First-principles data

formula, space group, functional, magnetization M [μB/atom]
LiAu(IO3)4, P-1, r²SCAN, 0.00